First-principles data

Formula; Symmetry; Functional; Density [g/cm³]; Energy above competing phases [meV/atom]; Cohesive energy [eV/atom]; States at Fermi level [per eV per atom]
Hf3Ta2CP3; P63/mcm; r2SCAN; 12.39; 201; 6.85; 0.39
KCuMnF6; I-4m2; r2SCAN; 3.63; 17; 4.06; 0.02